Calculated properties

Q: What does HSE06 on r2SCAN geometries give for an O atom (bonded to 4 In; 3.51 Å from the defect) at interstitial H (charge -1; as a hydroxyl; nearest metals Ga at 2.2 Å, Zn at 2.4 Å, Ga at 2.4 Å, In at 2.9 Å and Ga at 3.0 Å) in non-crystalline InGaZnO4 (remark: such values missed their lab check; a learned potential made the glass; metals trap two of the electrons, and in HSE06 such forms are almost never as stable as charge +1; includes a lasting rearrangement of the glass)?
A: The ¹⁷O quadrupole coupling C_Q (eQV_zz/h) is -1.91 MHz.

Q: What does optB88-vdW//rev-vdW-DF2 give for the reaction Ru(C6H6)(tmm)* + O* → Ru(cyclo[CCHCHCHCHCH])(tmm)* + OH* on Ru(0001) (tmm: trimethylenemethane) (remark: the same calculation in rev-vdW-DF2 missed its lab check)?
A: The ETS − EIS, with the reactants adsorbed separately as the initial state is 1.59 eV.

Task: estimate the rev-vdW-DF2//r2SCAN+rVV10 result for the reaction MoCl5 → MoCl4* + Cl* at a full inhibitor layer of C6H6 (bound by C6H6 → C6H5* + ½ H2; 2.7 per nm²) on W (110), bare (slab cell with a surface area of 1.48 nm²) (remark: not checked against measurements; the inhibitors move aside, over an unknown barrier; the top may be a constrained point on the way into the layer).
Answer: transition-state level, with the zero of energy at the separated reactants -0.14 eV and inhibitor-induced shift in transition-state energy (inhibited minus uninhibited surface, each at its best site) 6.00 eV

Task: estimate the r²SCAN result for an O atom (bonded to 4 In; 3.05 Å from the defect) (the higher in shift of 2 such) at an O vacancy holding two H (charge +2; as one H on metal and a hydroxyl; the missing O was bonded to 3 In; nearest metals In at 1.8 Å, In at 2.2 Å, In at 2.3 Å, In at 3.7 Å and In at 3.7 Å) in In-Ga-O in the amorphous phase (In:Ga at. ratio 3:1) (remark: not checked against measurements; a learned potential made the glass; without the cell's charged background, about 0.2 eV higher per unit of positive charge; with the core hole its sign may differ).
Answer: initial-state ΔBE(O 1s) vs. the O mean in the defect-free film 0.47 eV and initial-state contribution to the O 1s binding energy shift, referenced to the same atom with no defect present 0.36 eV

Q: What does PBE0-D3(BJ)/SMD//B3LYP-D4 give for aqueous-phase scission of the germanium–silicon bond in GeF3-SiH3 (a molecular model for SiGe) by the F⁻ ion (3 extra explicit H2O, [etchant] = 1 M, associative pathway) (remark: this method missed its lab check; no saddle was found, so a constrained structure stands in for it; in ωB97M-V/SMD it lies below a neighboring minimum, so is no barrier from that side)?
A: The relative Gibbs energy of TS1 (Ge-F formation, 25 °C, separated reactants taken as zero) is 36.0 kJ mol⁻¹.

Task: estimate the r2SCAN-D4/SMD//B3LYP-D4 with no outer waters result for the aqueous conversion of [CrCl(OH)3(H2O)2]⁻ (octahedral, quartet) to [CrCl(OH)3(H2O)]⁻ (square pyramidal, quartet) (balanced by liquid water) (remark: not checked against measurements).
Answer: ΔG°(25 °C) 17.6 kJ mol⁻¹

Task: estimate the r²SCAN result for tin replacing germanium in zinc-blende GeSi (F-43m, #216) (modeled as ordered, uncharged defect).
Answer: diagonal element of the isotropic on-site force-constant matrix of Sn 12.5 eV/Å²

Task: estimate the harmonic transition-state theory on r2SCAN+rVV10//rev-vdW-DF2 result for SiIN(CH3)2* → N(CH3)2* + SiI* on TiSi2(021) (C49, Si-term., a < c < b) (remark: the same calculation in rev-vdW-DF2 missed its lab check on barriers).
Answer: log10 of the forward rate constant in s⁻¹ at 200 °C 10.1, log10 of the forward rate constant in s⁻¹ at 300 °C 10.7, log10 of the forward rate constant in s⁻¹ at 400 °C 11.1 and log10 of the backward rate constant in site⁻¹ s⁻¹ at 300 °C and unit coverages 6.5